DFT results

TiAg2Al (Fm-3m, cubic)
functional: AM05
density of states within about 0.2 eV of the Fermi level: 0.551 states/eV per atom
mean Fermi velocity: 4.142 10⁵ m/s

W5Mo4 (I4/mmm, tetragonal)
functional: r2SCAN+D3(BJ)-ATM+SOC
density of states within about 0.2 eV of the Fermi level: 0.438 states/eV per atom

HfZrPd2 (Pmmm, orthorhombic), lattice parameters set to HfZrAu2 values
functional: PBEsol+SOC
density of states within about 0.2 eV of the Fermi level: 1.012 states/eV per atom
mean Fermi velocity: 4.210 10⁵ m/s

diniobium carbide (P-31m, trigonal), lattice parameters set to W2C values
functional: HSE12s
density of states within about 0.2 eV of the Fermi level: 0.323 states/eV per atom

MgSnTe2 (R-3m)
functional: DFT-r2SCAN
density of states within about 0.2 eV of the Fermi level: 0.030 states/eV per atom

TiSnS2Te2 (P3m1), on the lattice of ZrSnS2Te2
functional: mBEEF
density of states within about 0.2 eV of the Fermi level: 0.169 states/eV per atom

Ti2RuNiAl2 (P-6m2, hexagonal)
functional: DFT (LDA)
density of states within about 0.2 eV of the Fermi level: 0.781 states/eV per atom

MoCuZn2 (P4/mmm, tetragonal)
functional: DFT (LDA)
density of states within about 0.2 eV of the Fermi level: 0.307 states/eV per atom
mean Fermi velocity: 7.715 10⁵ m/s

MgAg2Zn3 (P6/mmm)
functional: HISS+SOC
density of states within about 0.2 eV of the Fermi level: 0.239 states/eV per atom

tantalum diantimonide (I4/mmm, tetragonal), lattice parameters set to HfSb2 values
functional: DFT-r2SCAN
density of states within about 0.2 eV of the Fermi level: 0.523 states/eV per atom
Drude plasma energy (mean over directions): 6.477 eV
Drude plasma energy (in the basal plane): 6.431 eV
Drude plasma energy (along c): 6.568 eV
resistivity times mean free path, ρλ (mean over directions): 10.62 10⁻¹⁶ Ω m²
resistivity times mean free path, ρλ (in the basal plane): 10.76 10⁻¹⁶ Ω m²

MnOsAl (P4/nmm), -1% uniaxial strain along [100]
functional: DFT-r2SCAN
density of states within about 0.2 eV of the Fermi level: 0.810 states/eV per atom
energy relative to the unstrained cell: 1.062 meV/atom
uniaxial stress, positive in tension: -2.916 GPa

MnCu2Ga (P4/mmm, tetragonal)
functional: r2SCAN-L
remark: not the ground state
density of states within about 0.2 eV of the Fermi level: 0.654 states/eV per atom
mean Fermi velocity: 4.343 10⁵ m/s
spin polarisation near the Fermi level: -36.18 %
largest spin moment on one atom: 3.360 μB

hexagonal yttrium disilicide, [0001]–[1-100] shear strain: +3.6%
functional: vdW-DF-cx
density of states within about 0.2 eV of the Fermi level: 0.574 states/eV per atom
mean Fermi velocity: 6.961 10⁵ m/s
energy relative to the unstrained cell: 3.509 meV/atom
shear stress: 1.764 GPa

ZnRh2In (Fm-3m, cubic), lattice parameters set to LiRh2In values
functional: TM
density of states within about 0.2 eV of the Fermi level: 0.316 states/eV per atom

B19 MoRh
functional: LAK
density of states within about 0.2 eV of the Fermi level: 0.815 states/eV per atom
mean Fermi velocity: 4.989 10⁵ m/s

ScPtCu2 (P4/mmm), at 10 GPa
functional: DFT-HSE06
density of states within about 0.2 eV of the Fermi level: 0.475 states/eV per atom
mean Fermi velocity: 5.392 10⁵ m/s